cubic copper in Fm3̄m, pair of substitutional molybdenum (replacing copper) and interstitial nitrogen atoms, 108-site supercell
functional: r²SCAN
remark: not checked against measurements
binding energy (of the most stable configuration found, positive if they attract): 1.361 eV